First-principles data

AM05 predicts that wolframite InNbO4 has a CBM effective mass of 1.06 mₑ. DFT-r2SCAN predicts that SnPb2TeO4Br2 (space group Amm2, orthorhombic) (+2.4% biaxial strain in the (100) plane, other dimensions held) has a CBM effective mass of 0.35 mₑ. rVV10 gives Sr3Sb2O4Te2 (space group R-3m, rhombohedral) a CBM effective mass of 0.46 mₑ. DFT-r2SCAN predicts that orthorhombic CsPbBr3 (-1.5% biaxial strain in the (010) plane) has a CBM effective mass of 0.71 mₑ. r2SCAN+rVV10 gives SnGeSSe (space group Pm) a CBM effective mass of 0.31 mₑ. DFT-PBEsol predicts that Sr2AsBr (space group R-3m, rhombohedral) (remark: doubtful) has a CBM effective mass of 0.41 mₑ. DFT-HSE06 gives Al2Ga2S5Se (space group C2, monoclinic) (+0.75% biaxial strain in the (001) plane) a CBM effective mass of 0.47 mₑ. rVV10 predicts that C10H7F2N3O (space group P-1) (at 2 GPa) (remark: doubtful) has a CBM effective mass of 8.90 mₑ. DFT-PBEsol predicts that SrHgGeSe4 (space group Ama2, orthorhombic) (at 2 GPa) has a CBM effective mass of 0.43 mₑ. DFT-r2SCAN gives TlBr2I (space group P63/mmc, hexagonal) a CBM effective mass of 0.85 mₑ. DFT-PBEsol gives Ga2Al2NP3 (space group Cm, monoclinic) (+2% biaxial strain in the (100) plane, other dimensions held) (remark: doubtful) a CBM effective mass of 0.17 mₑ. DFT-r2SCAN predicts that CsRbBi2O5 (space group P1) (remark: doubtful) has a CBM effective mass of 1.46 mₑ. r2SCAN+D3(BJ)-ATM predicts that C14H22CuN4 (space group P-1, triclinic) (at 0.5 GPa) (remark: doubtful: the cell isn't fully relaxed) has a CBM effective mass of 4.77 mₑ. optB88-vdW+U predicts that CuBi3O6 (space group P2/m, monoclinic) (remark: doubtful) has a CBM effective mass of 2.04 mₑ. SOGGA predicts that LaBiH2I4 (space group C2/m, monoclinic) has a CBM effective mass of 0.50 mₑ. r2SCAN+D3(BJ) gives C4H7N3Te2 (space group P21/c, monoclinic) (remark: doubtful: the cells may differ in a second way, such as a distortion that only some of them made, so their differences needn't come from the stated change) a CBM effective mass of 0.37 mₑ. DFT-HSE06 gives GeTiO3 (space group P4mm, tetragonal) (at 12 GPa) a CBM effective mass of 0.36 mₑ. TASK predicts that B5PAs3Sb (space group R3m, rhombohedral) (+1% biaxial strain in the (0001) plane) has a CBM effective mass of 0.31 mₑ. TASK gives BaSbH (space group P1, triclinic) (remark: doubtful) a CBM effective mass of 0.19 mₑ. MS1 gives InGa2BAs4 (space group P-4m2, tetragonal) a CBM effective mass of 0.06 mₑ. r2SCAN+rVV10 predicts that CrSCl (space group Pmmn, orthorhombic) (remark: doubtful) has a CBM effective mass of 0.79 mₑ. WC predicts that BaScLiTe3 (space group P21/m, monoclinic) has a CBM effective mass of 0.53 mₑ. r2SCAN+D3(BJ) gives C14H24Pb2 (space group C2/m) a CBM effective mass of 2.12 mₑ. MS1 gives SiGeS4 (space group I-4) (-1% biaxial strain in the (100) plane) a CBM effective mass of 0.99 mₑ. DFT-PBEsol predicts that BiAsSe3 (space group P21/m, monoclinic) has a CBM effective mass of 0.24 mₑ. SCAN+rVV10 predicts that YGeTaO6 (space group P-31m, trigonal) has a CBM effective mass of 2.01 mₑ. DFT-r2SCAN predicts that Mg2ZnHgTe4 (space group Amm2, orthorhombic) has a CBM effective mass of 0.11 mₑ. r2SCAN+D3(BJ) gives C2BrNO (space group P-1, triclinic) (on the lattice of C2ClNO) a CBM effective mass of 2.04 mₑ. DFT-PBEsol predicts that an atomically thin sheet of WMoO6 has a CBM effective mass of 0.47 mₑ. rev-vdW-DF2 gives Sc4Se3Te3 (space group R-3m) (+0.75% biaxial strain in the (0001) plane) (remark: doubtful: the gap is so narrow that the bands may be inverted) a CBM effective mass of 0.56 mₑ. N12 gives CH4N2Se (space group P21212, orthorhombic) (at 3 GPa) a CBM effective mass of 1.26 mₑ. DFT-PBEsol predicts that SrCu2O2 (space group I41/amd, tetragonal) (+0.75% uniaxial strain along [110]) has a CBM effective mass of 0.32 mₑ.